compound, system, method, remark, result
adsorbate-free amorphous Al₂O₃, "one impact of a neutral 25 eV Ar atom, normal incidence, impact parameters 0.79 Å to O (0.6 Å deep) and 0.88 Å to Al (1.2 Å deep), slab at 0 K, depth measured from the topmost host atom, positive inward", r2SCAN molecular dynamics, "one trajectory, not a mean; a learned potential made the glass", substrate kinetic energy Ek at 1.2 fs 0.00 eV; substrate kinetic energy Ek at 7.1 fs 0.00 eV; substrate kinetic energy Ek at 13.1 fs 0.06 eV; substrate kinetic energy Ek at 19.5 fs 1.98 eV; substrate kinetic energy Ek at 27.5 fs 7.02 eV; substrate kinetic energy Ek at 31 fs 10.09 eV
hydroxylated monoclinic-HfO₂(-111) carrying 2.3 terminal and 2.3 bridging OH/nm², "one impact of a neutral 50 eV Ar atom, incident along the normal, aimed at a point 0.1 Å from the highest Hf atom, on a line that passes 1.78 Å from O 0.7 Å below the top and 0.10 Å from Hf 1.7 Å below the top, slab at 0 K, depths below the host's highest atom, negative above it", r2SCAN molecular dynamics, "the pseudopotentials make the closest collision's repulsion too high; the total energy wasn't well conserved; one trajectory, not a mean", substrate kinetic energy Ek at 0.8 fs 0.00 eV; substrate kinetic energy Ek at 5 fs 0.00 eV; substrate kinetic energy Ek at 9.2 fs 0.00 eV; substrate kinetic energy Ek at 13.4 fs 0.03 eV; substrate kinetic energy Ek at 17.6 fs 0.36 eV; substrate kinetic energy Ek at 23.1 fs 8.89 eV
rearranged form of amorphous Si3N4 with F and NH, "one impact of a neutral 5 eV O atom, incident along the normal, aimed at a point 0.1 Å from the highest Si atom, on a line that passes 0.69 Å from F 0.6 Å above the top and 0.10 Å from Si 0.8 Å below the top, slab at 0 K, depths below the host's highest atom, negative above it", r2SCAN molecular dynamics, "the total energy wasn't well conserved; one trajectory, not a mean; a learned potential made the glass", substrate kinetic energy Ek at 67.2 fs 1.86 eV; substrate kinetic energy Ek at 70.2 fs 2.70 eV; substrate kinetic energy Ek at 121.2 fs 2.43 eV; substrate kinetic energy Ek at 143.7 fs 2.48 eV; substrate kinetic energy Ek at 181.2 fs 3.70 eV; substrate kinetic energy Ek at 257.7 fs 2.99 eV
dimerized Si(100) (2×1) with a single F chemisorbed on every dimer atom, "one impact of a neutral 50 eV Ar atom, 75° from the surface normal, b = 0.63 Å from F (1.5 Å above the top) and b = 1.83 Å from F (1.5 Å above the top), T_slab = 0 K, depth below the uppermost host atom, negative above", r2SCAN molecular dynamics, "one trajectory, not a mean", substrate kinetic energy Ek at 25.9 fs 0.00 eV; substrate kinetic energy Ek at 30.1 fs 0.00 eV; substrate kinetic energy Ek at 51.1 fs 0.08 eV; substrate kinetic energy Ek at 60 fs 6.17 eV; substrate kinetic energy Ek at 72.9 fs 24.40 eV; substrate kinetic energy Ek at 111.2 fs 13.38 eV
clean Si₀.₅Ge₀.₅(100)-p(2×2) surface with buckled dimers, "one impact of a neutral 35 eV Ar atom, perpendicular impact on a slab at 0 K, lateral offsets of 0.80 Å from an uppermost Ge and 1.81 Å from Ge lying 1.5 Å below the top, depth positive below the highest host atom", r2SCAN molecular dynamics, "one trajectory, not a mean", substrate kinetic energy Ek at 29.5 fs 15.58 eV; substrate kinetic energy Ek at 37.5 fs 16.83 eV; substrate kinetic energy Ek at 60.6 fs 15.43 eV; substrate kinetic energy Ek at 102.7 fs 17.26 eV; substrate kinetic energy Ek at 135.7 fs 11.47 eV; substrate kinetic energy Ek at 182.9 fs 6.84 eV
GaN(0001) with three Cl for every four top Ga atoms, "one impact of a neutral 5 eV H atom, normal incidence, aimed 0.1 Å from the highest Ga atom, on a line passing 1.78 Å from Cl 1.8 Å above the top and 1.85 Å from Cl 1.8 Å above the top, slab at 0 K, depth measured below the host's highest atom, negative above it", r2SCAN molecular dynamics, "one trajectory, not a mean", substrate kinetic energy Ek at 0.3 fs 0.00 eV; substrate kinetic energy Ek at 2.3 fs 0.00 eV; substrate kinetic energy Ek at 4.4 fs 0.00 eV; substrate kinetic energy Ek at 6.5 fs 0.00 eV; substrate kinetic energy Ek at 8.7 fs 0.01 eV; substrate kinetic energy Ek at 11.4 fs 0.11 eV
amorphous SiO2 with 2.1 OSiMe3 and 2.1 OH per nm², "one impact of a neutral 25 eV Ar atom, incident along the normal, on a line that passes 1.65 Å from H 1.5 Å above the top and 0.92 Å from O 1.2 Å below the top, slab at 0 K, depths below the host's highest atom, negative above it", r2SCAN molecular dynamics, "the total energy wasn't well conserved; one trajectory, not a mean; a learned potential made the glass", substrate kinetic energy Ek at 1.2 fs 0.00 eV; substrate kinetic energy Ek at 7.1 fs 0.00 eV; substrate kinetic energy Ek at 13 fs 0.01 eV; substrate kinetic energy Ek at 19 fs 0.09 eV; substrate kinetic energy Ek at 25 fs 0.43 eV; substrate kinetic energy Ek at 31.1 fs 0.75 eV
dimerized Ge(100) (2×1) with a single Cl chemisorbed on every dimer atom, "one impact of a neutral 50 eV Ar atom, impinging along the normal, 0.1 Å off the middle of the widest gap between top atoms, lateral distances 0.09 Å to Ge sitting 2.6 Å below the top and 1.91 Å to Ge sitting 4.0 Å below the top, 0 K slab, depths referenced to the host's top atom (positive below, negative above)", r2SCAN molecular dynamics, "one trajectory, not a mean", substrate kinetic energy Ek at 26.1 fs 0.10 eV; substrate kinetic energy Ek at 30.3 fs 0.11 eV; substrate kinetic energy Ek at 41.2 fs 12.05 eV; substrate kinetic energy Ek at 88.9 fs 19.66 eV; substrate kinetic energy Ek at 131 fs 29.78 eV; substrate kinetic energy Ek at 174.7 fs 3.62 eV